Crystal; experiment; Method; Calculated band gap [eV]
wurtzite AlP; AlP (F-43m): band gap = 2.45 eV (300 K, indirect); HSE06+D3(BJ); 2.68